Calculated properties

Crystal  Space group  Method  Plasma frequency [eV]  Fermi-surface rms average of v_F [×10⁵ m/s]  ρ_0λ product [×10⁻¹⁶ Ω m²]  Lowest plasma frequency ω_p [eV]  ω_p,max [eV]  Best-axis ρλ [×10⁻¹⁶ Ω m²]
MnCoGa2  I4/mmm  r²SCAN  3.11  4.18  22.5  2.14  3.50  17.9
GeIrLaO  P4/nmm, #129  r²SCAN  2.54  5.03  41.7  0.68  3.08  29.3